Calculated properties

With r2SCAN ΔSCF, we obtain for a defect pair of a Sn atom occupying a Hf lattice site and a Zr atom occupying a Hf lattice site in m-hafnia (charge -2, atom: Sn with 7 O at 2.14 to 2.60 Å, part of the defect) (remark: such values missed their lab check, which had only other elements) a core-level Sn 3d binding-energy shift (relative to Sn on Hf's site at charge 0) of -2.37 eV, an initial-state part of the Sn 3d shift (relative to Sn on Hf's site at charge 0) of -2.18 eV and a final-state (screening) part of the Sn 3d shift (relative to Sn on Hf's site at charge 0) of -0.19 eV.

Calculations on a gain peak (mostly the symmetric C-H stretch of CH2 bonded to C and O) in the infrared difference spectrum (after less before, reacting groups only, field normal to the surface, 20 cm-1 line width) of the step O-H* + SiMe3(OEt) → O-SiMe2(OEt)* + CH4 on (101) surface of α-cristobalite SiO2 with 4.9 Q³ silanols/nm² (simulation cell of 1.6 nm²) with r2SCAN+rVV10 (remark: not checked against measurements; the product may have lower forms) yield an infrared intensity gained (per cell, as that of one line of the same height) of 31 km/mol.

With r2SCAN + T-matrix and Boltzmann transport, we obtain for a S atom occupying a C lattice site in 3C-silicon carbide (F-43m, cubic) (+1 charge state with 1 unpaired e⁻, excluding scattering by free carriers) (remark: this method missed its lab check on dopants that give free carriers; the defect's scattering is probably a little low; leaves out scattering by the defect's spin or reorientation; may not be converged in the phonon mesh; sensitive to a small gap between the defect's levels) a threshold defect concentration (lowering the lattice thermal conductivity at 300 K by 10%) of 7.9e+18 cm⁻³ and a threshold defect concentration (lowering the lattice thermal conductivity at 300 K by 50%) of 2.1e+20 cm⁻³.

Calculations on gaseous IrCl3(OH) (name: trichloro(hydroxo)iridium) with binary-encounter-Bethe (BEB) theory on G0W0 levels//ωB97X-D3(BJ) (remark: not checked against measurements) yield a peak total electron-impact ionization cross section of 17.7 Å² and an electron energy at the peak of the ionization cross section of 74 eV.

Calculations on the (11 -1 1)-oriented surface of platinum (Fm-3m, cubic) (off-cut from (100), not reconstructed) with r2SCAN+rVV10 on rescaled PBEsol geometries (remark: not checked against measurements) yield a work function of 5.76 eV.

Calculations on Cd on Ti's site in Ti2AlC (P63/mmc) with RPBE on r2SCAN geometries (remark: not checked against measurements) yield a solution energy (against bulk Cd and bulk Ti) of 3.57 eV.

With rev-vdW-DF2, we obtain for the dissociation of adsorbed TaF5 into adsorbed TaF4 and F on the H-covered, Si-terminated TaSi2(10-12) surface (13.8 H nm⁻²) (A = 1.53 nm²) (remark: this method missed its lab check on clean surfaces' barriers; the layer rearranges into a higher form than its reference, and a lower one may exist; it binds differently on the clean surface) an energy of the transition state less that on the clean surface, both relative to the gas of 0.60 eV.

Calculations on gaseous MoO2(NH2) (name: amidodioxomolybdenum) with G0W0@ωB97X-D3(BJ)//ωB97X-D3(BJ) (remark: not checked against measurements) yield a binding energy of occupied level 13 (counted from the highest, with levels of like energy grouped) of 27.5 eV and a binding energy of occupied level 14 (counted from the highest, with levels of like energy grouped) of 28.2 eV.

With HSE06 on r2SCAN geometries, we obtain for a Ga atom (with a share of the trapped electrons; neighbours O at 1.95, 1.97 and 2.00 Å; H at 1.77 Å; nearest metal Ga at 2.52 Å; 1.34 Å from the defect) at an O vacancy holding one H (charge -1; as H on metal; the missing O was bonded to 1 In and 2 Ga; nearest metals Ga at 1.3 Å, Ga at 2.0 Å, In at 2.2 Å, Ga at 3.5 Å and Ga at 3.6 Å) in a-InGaO (In:Ga = 1:5) (remark: such values missed their lab check; a learned potential made the glass; metals trap two of the electrons, and in HSE06 such forms are almost never as stable as charge +1) a quadrupole coupling C_Q of ⁷¹Ga of 18.1 MHz and a field-gradient asymmetry η of 0.81.

Calculations on Mg diffusion via vacancies in Al3 Ru2 (I4/mmm, tetragonal) (substituting for Ru, as a complex with a vacant Ru site) with optB86b-vdW on r2SCAN geometries (remark: not checked against measurements; an upper bound; activation energies built on it missed their lab check) yield a migration barrier (within the (001) plane) of 3.06 eV, a upper bound on the migration barrier (in all three dimensions) of 6.16 eV and a top of the highest hop in which the guest moves (above the lowest guest-vacancy pair) of 2.11 eV.

With DFT (PBEsol), we obtain for the band of the Ge-H stretch of GeH bonded to Ge and two Si (one mode per cell) at the reacting site after the step PH3(g) → PH2* + H* (at two bonded surface atoms (bare Ge and bare Ge)) on H-terminated Si(110) (apart from the reaction site) (simulation cell of 1.3 nm²) (remark: not checked against measurements; the product may have lower forms) an infrared intensity (per cell, field normal to the surface) of 8.6 km/mol.

Calculations on the reaction of HF and H3O⁺ with Ge(GeH3)2(OH)-GeH3 in water breaking the Ge-Ge bond (cluster model of Ge) (extra explicit H2O: 3, etchant: 1 mol/L, preassociated, mechanism: associative) with ωB97M-V/SMD//B3LYP-D4 (remark: this method missed its lab check; a structure keeps a stray imaginary mode) yield a Gibbs energy of the first transition state relative to the separated reactants (Ge-F forms and H transfer, 25 °C) of 13.8 kJ/mol.

Calculations on an orthorhombic (Pca2_1) HfO2(111) ferroelectric capacitor with Ru(0001) electrodes at zero bias (6 cation planes thick, hcp Ru strained to fit the film, abrupt single-domain model, polarization counted from cubic fluorite, polarized from bottom to top, with one O vacancy just above cation plane 4 from the bottom (by its place in the cubic fluorite), on a site that is threefold in the bulk, one per 45 Å², neutral cell) with PBEsol with a finer k-mesh on r2SCAN+rVV10 geometries (remark: not checked against measurements; the defect may be spread over several sites; includes a change in the film far from the defect) yield a vacancy formation energy (relative to O2 at 0 K, uncorrected) of 6.11 eV.

Calculations on an O atom (bonded to 1 Ga and 2 Zn; 3.38 Å from the defect) at an O vacancy holding one H (charge +1; as H on metal; the missing O was bonded to 3 Ga; nearest metals Ga at 1.7 Å, Ga at 2.1 Å, Ga at 3.0 Å, Ga at 3.0 Å and Zn at 3.1 Å) in a-GaZnO (Ga:Zn = 2:1) with LAK on r2SCAN geometries (remark: such values missed their lab check; a learned potential made the glass) yield a quadrupole coupling C_Q of ¹⁷O of 5.08 MHz.

With PBEsol (partly with r2SCAN force constants) + T-matrix, we obtain for the Cu interstitial in cubic diamond (carbon) (zero net charge, N↑ − N↓ = 1) (remark: not checked against measurements; leaves out scattering by the defect's spin or reorientation; rough, as its electronic state depends on the k-points; the force constants are rough) a lowest resonant phonon-scattering frequency (sharp or broad, from the scattering phase shifts) of 3.1 THz.

Calculations on a surface Ta atom (bonded to 10 Ta, and to 2 Cl of the adsorbate; 0.1 Å above the adsorbate-free surface's top heavy atom; one of 2 alike) beside reacted TaCl5 (split into Cl3Ta (on Ta) and 2 × Cl (on Ta)) on bare Ta(110) slab (θ = 0.81 nm⁻²) with RPBE ΔSCF on r2SCAN+rVV10 geometries (remark: its lab check passed, but had no case like this; other products may be lower) yield a core-level Ta 4f7/2 binding energy (from the Fermi level, calibrated to one measured line) of 22.16 eV and a core-level Ta 4f7/2 binding-energy shift (relative to the substrate's own line) of 0.60 eV.